Computed values

adsorbed magnesium cluster of 2 atoms on clean GaN(10-10), most stable structure located, not reacted with the substrate by rev-vdW-DF2 (remark: the same calculation in r2SCAN+rVV10 missed its lab check; the intact adatom is only metastable) -> binding energy per atom against isolated adatoms (positive if bound) -0.11 eV, energy to detach one atom as an isolated adatom -0.21 eV
adsorbed aluminum cluster of 4 atoms on clean RuAl(110), most stable structure located, not reacted with the substrate by RPBE (remark: the same calculation in r2SCAN+rVV10 missed its lab check; a larger cell may hold a lower, longer shape) -> binding energy per atom against isolated adatoms (positive if bound) -0.02 eV, energy to detach one atom as an isolated adatom -0.16 eV, energy per atom relative to the bulk metal -0.59 eV, binding energy per atom against free atoms (positive if bound) 3.75 eV, energy to split into adsorbed clusters of 2 and 2 atoms -0.18 eV
Pd_4/θ-TaN(0001):NH (1 ML, on the next N sites), most stable structure located, not reacted with the substrate by RPBE (remark: the same calculation in r2SCAN+rVV10 missed its lab check; a lower flat form between the capping groups may have been missed; a cluster changed between flat and heaped in this method; an idealized termination) -> binding energy per atom against isolated adatoms (positive if bound) 1.20 eV, energy to detach one atom as an isolated adatom 2.09 eV, binding energy per atom against free atoms (positive if bound) 1.54 eV
Mg3 cluster on Mo(110), most stable structure located, not reacted with the substrate by RPBE (remark: the same calculation in r2SCAN+rVV10 missed its lab check) -> binding energy per atom against isolated adatoms (positive if bound) 0.08 eV, energy to detach one atom as an isolated adatom 0.14 eV, energy per atom relative to the bulk metal -0.44 eV, binding energy per atom against free atoms (positive if bound) 1.77 eV
Re5 cluster on Ag(111), most stable structure located, not reacted with the substrate by DFT-PBEsol (remark: the same calculation in r2SCAN+rVV10 missed its lab check; rests on an intact structure that is metastable against reacting with the surface) -> binding energy per atom against isolated adatoms (positive if bound) 3.33 eV, energy to detach one atom as an isolated adatom 4.38 eV, energy per atom relative to the bulk metal 2.98 eV, binding energy per atom against free atoms (positive if bound) 5.80 eV, energy to split into adsorbed clusters of 3 and 2 atoms 5.14 eV
supported Sb_2 cluster on 1L HfS₂ (1T polytype), most stable structure located, not reacted with the substrate by DFT-PBEsol (remark: the same calculation in r2SCAN+rVV10 missed its lab check) -> binding energy per atom against isolated adatoms (positive if bound) 0.87 eV, energy to detach one atom as an isolated adatom 1.75 eV, binding energy per atom against free atoms (positive if bound) 1.89 eV
Sn_3 cluster on the bare buckled-dimer Ge(100) surface in its p(2×2) cell, most stable structure located, not reacted with the substrate by rev-vdW-DF2 (remark: the same calculation in r2SCAN+rVV10 missed its lab check; the flat form isn't level) -> binding energy per atom against isolated adatoms (positive if bound) 0.31 eV, energy to detach one atom as an isolated adatom 0.41 eV
a 3-atom Ta cluster on Si(100)-(2×1), with one H on each dimer atom, lowest form found, including any reaction with the surface by DFT-PBEsol (remark: the same calculation in r2SCAN+rVV10 missed its lab check; an atom lies within the surface; includes the cost of raising sunken adatoms to the surface; it reacts with the surface, and a lower structure may well be missing) -> binding energy per atom against isolated adatoms (positive if bound) 1.08 eV